Calculations on Ba2ZnO2ClBr (I4mm) with PBEsol yield a cell volume per atom of 20.7 Å³/atom.
Calculations on ordered Cd0.75Hg0.25Se (I-42m) with HSE06 yield a calculated band gap of 1.04 eV.
Calculations on In4HfO8 (C2/m) with LDA yield a cell volume per atom of 14.4 Å³/atom.
Calculations on CaAlSbO (P63mc) with SOGGA11 yield a ΔEf of -1.52 eV/atom.
With PET-MAD-S 1.6 (machine-learned potential), we obtain for ScPt2Ga (P63/mmc) a lowest ω_opt(Γ) (< 0 if imaginary) of 58.40 cm^-1.
With HSE06, we obtain for Pb4CdSTe4 (R-3m) ([1-100] axis strained uniaxially by +1%) a mean lateral strain ε_lat of -0.341 %.
Calculations on Ir2CuAl4 (R-3m) (under +2.25% shear between [1-100] and [11-20]) with HISS yield a density of states within about 0.2 eV of the Fermi energy of 0.153 states/eV per atom, a strain energy Es of 2.293 meV per atom and a shear stress σs of 2.196 GPa.
With LDA, we obtain for InGeAsS (P3m1) a cell volume per atom of 23.5 Å³/atom.
Calculations on Ti4ZnCoN2 (Amm2) ((010) biaxial strain, ε = +2.4%) with HISS yield a density of states within about 0.2 eV of the Fermi energy of 0.354 states/eV per atom, a strain energy Es of 18.03 meV per atom and a direction-averaged in-plane stress σip (positive for tension) of 9.839 GPa.
With r2SCAN, we obtain for In2GaNSb2 (P3m1) ((11-20) biaxial strain, ε = -1.5%) a cell volume per atom of 25.6 Å³/atom.
With HSE06, we obtain for Sr2CaSnTe4 (P2/m) a calculated band gap of 2.17 eV.
Calculations on Mg6AlSn (P4/mmm) with PET-OMat-S (machine-learned potential) yield a cell volume per atom of 21.8 Å³/atom.
With MS-B86bl, we obtain for HfMnAu4 (P4/mmm) (at 8 GPa) a net magnetic moment μ of 0.68 μB per atom.
Calculations on strontium triarsenide (C2/m) with r2SCAN yield a calculated band gap of 0.00 eV.
With PBEsol, we obtain for InAlPSb (P2221) a bulk elastic modulus of 60 GPa.
With r2SCAN+D4, we obtain for KNa2MgH5 (Immm) a calculated band gap of 3.48 eV.
Calculations on silver zinc tin sulfide (I-42m) with evGW@r2SCAN yield a calculated direct gap Eg,dir of 1.424 eV.
With r2SCAN, we obtain for Zr3TiN (Pm-3m) a length of lattice vector a of 4.497 Å, a density of 6.128 g/cc and a mean distance to the closest neighbouring atom of 2.435 Å.
Calculations on TiCoSi (P4/nmm) with SevenNet-l3i5 (machine-learned potential) yield an isotropic shear modulus μ (Hill approximation) of 48.62 GPa, a Hill-averaged Young's modulus of 131.7 GPa, an elastic stiffness c11 of 197.3 GPa, an elastic stiffness c12 of 140.7 GPa, an elastic stiffness c13 of 124.6 GPa and an elastic stiffness c33 of 190.1 GPa.
With HSE06, we obtain for SrCdCu4O6 (Pmm2) a ΔEf of -0.92 eV/atom.
Calculations on Ca4Po3Te (Pm-3m) with PBEsol (remark: without LO-TO splitting) yield a highest optical phonon frequency at Γ of 163 cm^-1.
Calculations on YAlV2O8 (I-4) with PBEsol yield a ΔEf of -2.70 eV/atom.
Calculations on Ti4InGeC2 (P-6m2) with PET-MAD-S 1.6 (machine-learned potential) yield a ΔEf of -0.87 eV/atom.
Calculations on CaRh3GaGe (P-6m2) with r2SCAN+D3(BJ)+SOC yield a density of states within about 0.4 eV of the Fermi energy of 0.439 states/eV per atom.
With PET-OMAD-S (machine-learned potential), we obtain for In2BBi3 (Cm) a cell volume per atom of 25.4 Å³/atom.
Calculations on Nb4Pd (Fmmm) with PET-OMAD-S (machine-learned potential) yield a lowest ω_opt(Γ) (< 0 if imaginary) of 38.83 cm^-1.
Calculations on Pb3Zn2S3Te2 (R3m) with PBEsol yield a density of states within about 0.2 eV of the Fermi energy of 0.028 states/eV per atom.
With r2SCAN, we obtain for Ir2Ni (P-3m1) ([11-20] axis strained uniaxially by -1%) (remark: without LO-TO splitting) a highest optical phonon frequency at Γ of 264 cm^-1.
Calculations on copper(III) fluoride (P6322) ((10-10) biaxial strain, ε = -2%) with PBEsol yield a cell volume per atom of 10.5 Å³/atom.
In the lab, Mg0.5Zn0.5O (alloy) shows a band gap of 4.5 eV (film, metastable solid solution). With HSE06, we obtain for ordered Mg0.5Zn0.5O (I41/amd) a calculated band gap of 3.76 eV.
Calculations on Hf2Ta3VC6 (P3m1) with r2SCAN+SOC yield a ΔEf of -0.84 eV/atom.
With HSE06, we obtain for In2Al2P3Sb (R3m) ((11-20) biaxial strain, ε = -1%) a calculated band gap of 1.18 eV.